Simulation summary

## Zr3Sn (space group Pm-3m), (111) surface, 7.6 Å film
r²SCAN results
γ_surf: 1.5 J m⁻²

## monoclinic HfZr₂TiTe₈ (space group P2/m), sheet, 1 layer
vdW-DF-C09 results
remark: doubtful
DOS within ~0.2 eV of EF: 0.253 states/eV per atom

## monoclinic Pd₂SnTe₃Se₃ (space group Cm), neutral palladium vacancy (site 1 of 2), 27-atom cell, from the pure elements
MS-B86bl results
remark: doubtful: it includes the strain energy of another functional's geometry
formation enthalpy: 1.5 eV

## InAl7P5As3 (space group Cm), neutral Al vacancy (site 7 of 7), 32-atom cell
optPBE-vdW results
remark: doubtful: the cell, or its vacuum, may be too small for this result
calculated largest spacing between adjacent energy levels near the Fermi level: 1.163 eV
calculated highest occupied to lowest unoccupied eigenvalue gap: 0.153 eV

## stannite Cu₂HgSnTe₄, substitutional titanium impurity at the tin site, 1 in 4
HSE06 results
calculated largest spacing between adjacent energy levels near the Fermi level: 0.733 eV
calculated highest occupied to lowest unoccupied eigenvalue gap: 0.733 eV

## tetragonal Sc₅Ru₄Ga (space group P4/mmm), (110) slab, 9.1 Å film
r2SCAN+rVV10 results
vacuum work function: 4.1 eV

## Ba3ScZr2O9 (space group P-3m1), neutral Ba-on-Zr antisite, 30-atom cell, from the pure elements
LDA results
remark: doubtful: it includes the strain energy of another functional's geometry
formation enthalpy: 7.1 eV

## cubic Y₄RhAl (space group F4̄3m), substitutional silver impurity at the rhodium site, 1 in 4
SCAN+rVV10 results
remark: doubtful: it includes the strain energy of another functional's geometry
substitutional energy: 1.7 eV